First-principles data

- trigonal BaCoF$_6$Sr (space group P$\bar{3}$1c): r²SCAN+U Weiss temperature -0.16 K